Within r²SCAN, Cd4 Mg1 S8 Zn3 [P3m1] (-1.6% uniaxial strain along [0001]) is found to have an atomic volume of 23 A^3/atom.